DFT results

When an uncharged 180° domain wall in an SnS-type monolayer of GeS (at +2% strain along the armchair axis with the other axis held, started on a row with an upper metal, two walls per 6 cells) is calculated with LDA (remark: not checked against measurements; the wall may be at a saddle, and functionals differ widely), the domain wall formation energy (< 0 when stripe domains are lower in energy) is 71.77 meV/Å and the ratio of the peak polar displacement between domain walls to that of the monodomain layer is 0.93.

When an uncharged 180-degree domain wall in monolayer SnGeSe2 with the SnS structure (Sn and Se below, Ge and Se above) (wall begun between two rows, 2 walls / 10 cells) is calculated with LDA (remark: not checked against measurements; the wall may be at a saddle, and functionals differ widely), the domain wall formation energy (< 0 when stripe domains are lower in energy) is 28.51 meV/Å, the DW width, steepest-gradient estimate between rows is 7.0 Å and the ratio of the peak polar displacement between domain walls to that of the monodomain layer is 0.98.